Compound; Symmetry; Theory; Computed min. direct gap [eV]; experiment
tetragonal I2 Zn1; P-4m2; HSE06; 3.46; I2 Zn1 (I41/acd): band gap 4.75 eV